Calculated properties

| crystal | space group | method | result | experiment |
|---|---|---|---|---|
| AgPb2SbSe4 | Cmmm | r2SCAN+rVV10 | mean atomic volume 26.4 A^3/atom | - |
| Bi2S3 | Pnma, orthorhombic | r2SCAN+D4 | ΔH_f -0.39 eV atom⁻¹ | formation enthalpy -143 kJ/mol (298 K) |
| Sn2InNi | P4/nmm, tetragonal | r2SCAN meta-GGA | mean atomic volume 21.9 A^3/atom | - |
| Fe4Li5O9 | P1, triclinic | r2SCAN+U | largest atom-resolved magnetic moment 3.69 Bohr magnetons; magnetization 0.00 T; energy advantage of parallel spin alignment over the best alternative arrangement -215 meV per magnetic atom | - |